Mn2VO6 (P42/mnm, No. 136), 600 K
functional: r²SCAN+U
cutoff frequency for 50% of the phonon heat transport in 100 nm grains: 158 1/cm
cutoff frequency for 90% of the phonon heat transport in 100 nm grains: 340 1/cm

BaMgB2O5 (P21/c, No. 14), 600 K
functional: r2SCAN
cutoff frequency for 50% of the phonon heat transport in 100 nm grains: 54 1/cm
cutoff frequency for 90% of the phonon heat transport in 100 nm grains: 294 1/cm

W2O3(PO4)2 (Pnma, No. 62), 300 K
functional: r2SCAN
cutoff frequency for 50% of the phonon heat transport in 100 nm grains: 76 1/cm
cutoff frequency for 90% of the phonon heat transport in 100 nm grains: 340 1/cm

manganese tetraphosphide (Cc, No. 9), 300 K
functional: r2SCAN
cutoff frequency for 50% of the phonon heat transport in 100 nm grains: 158 1/cm
cutoff frequency for 90% of the phonon heat transport in 100 nm grains: 274 1/cm

CaMg2Se3 (Immm, No. 71), 300 K
functional: r2SCAN
cutoff frequency for 50% of the phonon heat transport in 100 nm grains: 85 1/cm
cutoff frequency for 90% of the phonon heat transport in 100 nm grains: 175 1/cm

CdZn4Se5 (I-4m2), at 300 K
functional: r2SCAN
cutoff frequency for 50% of the phonon heat transport in 100 nm grains: 61 1/cm
cutoff frequency for 90% of the phonon heat transport in 100 nm grains: 117 1/cm

Li10Zn4O9 (P42/nmc, No. 137), 300 K
functional: r2SCAN
cutoff frequency for 50% of the phonon heat transport in 100 nm grains: 78 1/cm
cutoff frequency for 90% of the phonon heat transport in 100 nm grains: 273 1/cm

BaSnSi3O9 (P-6c2), at 600 K
functional: r2SCAN
cutoff frequency for 50% of the phonon heat transport in 100 nm grains: 76 1/cm
cutoff frequency for 90% of the phonon heat transport in 100 nm grains: 342 1/cm

GaAl2N3 (Cm, No. 8), 300 K
functional: r2SCAN
cutoff frequency for 50% of the phonon heat transport in 100 nm grains: 193 1/cm
cutoff frequency for 90% of the phonon heat transport in 100 nm grains: 376 1/cm

wollastonite (calcium metasilicate) (P-1, No. 2), 300 K
functional: r2SCAN
cutoff frequency for 50% of the phonon heat transport in 100 nm grains: 83 1/cm
cutoff frequency for 90% of the phonon heat transport in 100 nm grains: 296 1/cm

SrMg2O3 (Immm, No. 71), 600 K
functional: r2SCAN
cutoff frequency for 50% of the phonon heat transport in 100 nm grains: 227 1/cm
cutoff frequency for 90% of the phonon heat transport in 100 nm grains: 453 1/cm

Zn4MnSe5 (Cm, No. 8), 300 K
functional: r2SCAN
cutoff frequency for 50% of the phonon heat transport in 100 nm grains: 60 1/cm
cutoff frequency for 90% of the phonon heat transport in 100 nm grains: 125 1/cm

Y5ScN6 (C2/m), at 600 K
functional: r2SCAN
cutoff frequency for 50% of the phonon heat transport in 100 nm grains: 108 1/cm
cutoff frequency for 90% of the phonon heat transport in 100 nm grains: 362 1/cm

Co4SnSe8 (F-43m, No. 216), 300 K
functional: r2SCAN
cutoff frequency for 50% of the phonon heat transport in 100 nm grains: 52 1/cm
cutoff frequency for 90% of the phonon heat transport in 100 nm grains: 109 1/cm

manganese thiochromite (C2/m, No. 12), 600 K
functional: r2SCAN
cutoff frequency for 50% of the phonon heat transport in 100 nm grains: 86 1/cm
cutoff frequency for 90% of the phonon heat transport in 100 nm grains: 204 1/cm

BaZnTe2O7 (Ama2, No. 40), 300 K
functional: r2SCAN
cutoff frequency for 50% of the phonon heat transport in 100 nm grains: 61 1/cm
cutoff frequency for 90% of the phonon heat transport in 100 nm grains: 273 1/cm

Cu6GeNbS8 (P63mc, No. 186), 600 K
functional: r2SCAN
cutoff frequency for 50% of the phonon heat transport in 100 nm grains: 37 1/cm
cutoff frequency for 90% of the phonon heat transport in 100 nm grains: 61 1/cm

hexagonal lanthanum chloride, 300 K
functional: r²SCAN+rVV10
cutoff frequency for 50% of the phonon heat transport in 100 nm grains: 57 1/cm
cutoff frequency for 90% of the phonon heat transport in 100 nm grains: 166 1/cm

Cu6Fe2SnS8 (P-4m2), at 300 K
functional: r2SCAN
cutoff frequency for 50% of the phonon heat transport in 100 nm grains: 45 1/cm
cutoff frequency for 90% of the phonon heat transport in 100 nm grains: 79 1/cm

CuMn2InSe4 (I-42m), at 300 K
functional: r²SCAN+rVV10
cutoff frequency for 50% of the phonon heat transport in 100 nm grains: 40 1/cm
cutoff frequency for 90% of the phonon heat transport in 100 nm grains: 92 1/cm

CaMg2VF8 (Cmmm, No. 65), 600 K
functional: r²SCAN+U
cutoff frequency for 50% of the phonon heat transport in 100 nm grains: 120 1/cm
cutoff frequency for 90% of the phonon heat transport in 100 nm grains: 299 1/cm

Mg2ZrO4 (C2/m, No. 12), 300 K
functional: r2SCAN
cutoff frequency for 50% of the phonon heat transport in 100 nm grains: 112 1/cm
cutoff frequency for 90% of the phonon heat transport in 100 nm grains: 357 1/cm

ordered BaW0.5Mo0.5O4 (I-4, No. 82), 600 K
functional: r2SCAN
cutoff frequency for 50% of the phonon heat transport in 100 nm grains: 47 1/cm
cutoff frequency for 90% of the phonon heat transport in 100 nm grains: 291 1/cm

LiHoW2O8 (P2/c, No. 13), 300 K
functional: r2SCAN
cutoff frequency for 50% of the phonon heat transport in 100 nm grains: 74 1/cm
cutoff frequency for 90% of the phonon heat transport in 100 nm grains: 516 1/cm